We ran DFT (r2SCAN) on C$_{3}$N$_{6}$Y$_{2}$ in C2/m, monoclinic and found that its mean clamped-ion dielectric constant is 4.204 and its long-wavelength index of refraction (isotropic average) is 2.050. We ran DFT-PBEsol on Li4S3OH4 in Pm and found that its mean clamped-ion dielectric constant is 3.276 and its long-wavelength index of refraction (isotropic average) is 1.810. When AgSbSe$_{3}$Sr in P2$_{1}$/m, monoclinic is calculated with DFT-PBEsol (remark: doubtful), the mean clamped-ion dielectric constant is 11.58 and the long-wavelength index of refraction (isotropic average) is 3.402. We ran DFT (LDA) on BiGeLiTe$_{3}$ in P3m1, trigonal (remark: doubtful) and found that its mean clamped-ion dielectric constant is 23.75 and its long-wavelength index of refraction (isotropic average) is 4.873. We ran DFT-PBEsol on F$_{6}$Mg$_{2}$Sr in P$\bar{3}$1m, trigonal and found that its mean clamped-ion dielectric constant is 2.025, its long-wavelength index of refraction (isotropic average) is 1.423 and its linear birefringence (e-ray index minus o-ray index) is 0.000. We ran DFT-PBEsol on Cl$_{6}$K$_{3}$Y in R$\bar{3}$, rhombohedral and found that its mean clamped-ion dielectric constant is 2.509, its long-wavelength index of refraction (isotropic average) is 1.584 and its linear birefringence (e-ray index minus o-ray index) is 0.020. We ran EV93 on CaO$_{3}$Pt in P6$_{3}$22, hexagonal and found that its mean clamped-ion dielectric constant is 4.518 and its long-wavelength index of refraction (isotropic average) is 2.126. When Cl$_{6}$K$_{2}$S in Fm$\bar{3}$m, cubic is calculated with DFT-PBEsol, the mean clamped-ion dielectric constant is 3.899, the long-wavelength index of refraction (isotropic average) is 1.975 and the linear birefringence (e-ray index minus o-ray index) is 0.000.